| Crystal | Space group | System | Theory | Remark | Result |
|---|---|---|---|---|---|
| CSi7 | R3 | - | DFT-r2SCAN | - | electronic density of states near the Fermi level (within about 0.2 eV) 0.112 states/eV per atom |
| Mo2W | Fmmm, #69 | (100)-plane biaxial strain: +2% | DFT-r2SCAN | - | electronic density of states near the Fermi level (within about 0.2 eV) 0.506 states/eV per atom; average vF 7.677 10⁵ m/s; elastic strain energy 22.36 meV atom⁻¹; avg. in-plane stress (+ = tension) 11.00 GPa |
| WZrC2 | P-6m2, #187 | - | optB88-vdW | - | electronic density of states near the Fermi level (within about 0.2 eV) 0.626 states/eV per atom; average vF 3.091 10⁵ m/s |
| ScB3N4 | Imm2 | on the lattice of AlB3N4 | DFT-PBE | - | electronic density of states near the Fermi level (within about 0.2 eV) 0.134 states/eV per atom |
| AgTa | Cmmm, #65 | - | DFT-r2SCAN | - | electronic density of states near the Fermi level (within about 0.2 eV) 0.627 states/eV per atom; average vF 5.989 10⁵ m/s |
| TaSiC2 | P-4m2, #115 | - | DFT-r2SCAN | - | electronic density of states near the Fermi level (within about 0.2 eV) 0.505 states/eV per atom; average vF 4.195 10⁵ m/s |
| NbZrGeSi | R3m, #160 | - | DFT-PBEsol | - | electronic density of states near the Fermi level (within about 0.2 eV) 0.585 states/eV per atom; average vF 3.634 10⁵ m/s |
| ReWSe4 | P-6m2, #187 | with the lattice vectors of WReS4 | DFT-PBE | - | electronic density of states near the Fermi level (within about 0.2 eV) 0.454 states/eV per atom |
| alpha-Sn | Fd-3m | +1.6% uniaxial strain along [001], other dimensions held | DFT-PBE | - | electronic density of states near the Fermi level (within about 0.2 eV) 0.096 states/eV per atom; elastic strain energy 1.514 meV atom⁻¹; axial stress under uniaxial loading (tensile positive) 0.829 GPa |
| WZrN | Cm, #8 | - | DFT (LDA) | - | electronic density of states near the Fermi level (within about 0.2 eV) 0.340 states/eV per atom |
| ordered CdS0.5Se0.5 | P4/mmm, #123 | - | DFT-PBE | doubtful | electronic density of states near the Fermi level (within about 0.2 eV) 0.098 states/eV per atom |
| Ni3PtGeSi3 | Pm, #6 | ε_[100] = +3%, uniaxial | DFT-r2SCAN | - | electronic density of states near the Fermi level (within about 0.2 eV) 0.306 states/eV per atom; elastic strain energy 5.560 meV atom⁻¹; axial stress under uniaxial loading (tensile positive) 4.092 GPa |
| Be2MnScSi2 | P-3m1 | at 4 GPa | DFT-PBE | - | electronic density of states near the Fermi level (within about 0.2 eV) 0.415 states/eV per atom |
| TaTiCSi | P4/mmm, #123 | - | DFT-PBE | - | electronic density of states near the Fermi level (within about 0.2 eV) 0.449 states/eV per atom; average vF 4.640 10⁵ m/s |
| ZnHgFeCr | P4mm, #99 | under an applied pressure of 6 GPa | DFT-PBE | not the ground state | electronic density of states near the Fermi level (within about 0.2 eV) 0.682 states/eV per atom; average vF 2.511 10⁵ m/s; spin polarization P close to the Fermi level -48.83 %; maximum local spin moment 3.535 μ_B |
| NiPdSi2 | P21, #4 | (010)-plane biaxial strain: -0.5% | DFT-PBE | - | electronic density of states near the Fermi level (within about 0.2 eV) 0.310 states/eV per atom; elastic strain energy 0.109 meV atom⁻¹; avg. in-plane stress (+ = tension) -0.440 GPa |
| InVCSn | P3m1, #156 | under an applied pressure of 0.5 GPa | DFT-PBE | - | electronic density of states near the Fermi level (within about 0.2 eV) 0.676 states/eV per atom; average vF 2.804 10⁵ m/s; spin polarization P close to the Fermi level 38.50 %; maximum local spin moment 0.588 μ_B |
| W7Co | C2/m | on the lattice of W7Mo | DFT-r2SCAN | - | electronic density of states near the Fermi level (within about 0.2 eV) 0.466 states/eV per atom; spin polarization P close to the Fermi level -6.02 %; maximum local spin moment 1.938 μ_B |
| GaIn2SbAs2 | P3m1, #156 | - | PW91 | - | electronic density of states near the Fermi level (within about 0.2 eV) 0.071 states/eV per atom |
| nickeline (nickel monoarsenide) | P63/mmc, #194 | - | DFT-PBEsol | - | electronic density of states near the Fermi level (within about 0.2 eV) 0.611 states/eV per atom |
| Bi4Cd4CaSr | P2/m, #10 | - | DFT-r2SCAN | doubtful: the average over energy may be far from the value at the Fermi level itself, and can even change the other way | electronic density of states near the Fermi level (within about 0.2 eV) 0.039 states/eV per atom |
| Cd3Al2Ge3C2 | P-6m2 | at 3 GPa | DFT-PBEsol | - | electronic density of states near the Fermi level (within about 0.2 eV) 0.420 states/eV per atom |
| FeCuBaYO5 | P4mm, #99 | - | DFT-PBEsol | - | electronic density of states near the Fermi level (within about 0.2 eV) 0.213 states/eV per atom; spin polarization P close to the Fermi level -11.73 %; maximum local spin moment 3.558 μ_B |
| InSbSeTe2 | Imm2, #44 | - | DFT-PBE | - | electronic density of states near the Fermi level (within about 0.2 eV) 0.414 states/eV per atom |
| Ni2H | R-3m, #166 | ε_[0001] = +1%, uniaxial | DFT (LDA) | - | electronic density of states near the Fermi level (within about 0.2 eV) 1.184 states/eV per atom; average vF 2.127 10⁵ m/s; spin polarization P close to the Fermi level -43.14 %; maximum local spin moment 0.186 μ_B |
| nickel monoaluminide | C2/m, #12 | +2% biaxial strain parallel to (010), zero out-of-plane strain | LDA (VWN) | - | electronic density of states near the Fermi level (within about 0.2 eV) 0.534 states/eV per atom |
| Cu3Au-type Cu3Pd | - | - | LAK | - | electronic density of states near the Fermi level (within about 0.2 eV) 0.350 states/eV per atom; average vF 7.534 10⁵ m/s |
| B2 AgCd | - | - | r2SCAN+rVV10 | - | electronic density of states near the Fermi level (within about 0.2 eV) 0.242 states/eV per atom; average vF 15.16 10⁵ m/s; isotropic shear modulus μ (Hill approximation) 22.71 GPa; Hill-averaged Young's modulus 63.17 GPa; C11 101.6 GPa; C12 93.75 GPa |
| A15 AuTa3 | - | (001)-plane biaxial strain: +1.5% | WC | - | electronic density of states near the Fermi level (within about 0.2 eV) 1.409 states/eV per atom |
| PbGe | F-43m, #216 | ε_[111] = +1.6%, uniaxial | DFT (LDA) | - | electronic density of states near the Fermi level (within about 0.2 eV) 0.168 states/eV per atom; average vF 8.258 10⁵ m/s; elastic strain energy 1.854 meV atom⁻¹; axial stress under uniaxial loading (tensile positive) 1.195 GPa |
| TiS2 | - | sheet, on the lattice of VS2 | DFT-r2SCAN | doubtful | electronic density of states near the Fermi level (within about 0.2 eV) 0.189 states/eV per atom |
| HfTiNbN3 | I4mm | -0.5% uniaxial strain along [110] | DFT-PBE | - | electronic density of states near the Fermi level (within about 0.2 eV) 0.380 states/eV per atom |